DFT results

We ran DFT-PBEsol on the band of the symmetric N-C stretch of CH3 bonded to N (3 modes per cell) at the reacting site after the step O-H* + HfCp(NMe2)3 → O-Hf(NMe2)3* + CpH on (101)-oriented alpha-cristobalite SiO₂ with 4.9 Q3 Si-OH surface sites per nm² (cell area 1.6 nm²) (remark: the product may have lower forms) and found that its mean bond length ⟨r⟩ of the stretching bonds is 1.454 angstrom.